Calculations on H at the Σ11 (332)[1-10] symmetric tilt grain boundary in fcc Cu (0.83 solute atoms per nm²) with r2SCAN (remark: this method missed its lab check) yield a segregation energy from its most stable site in bulk Cu (negative if bound) (most stable site) of -0.18 eV.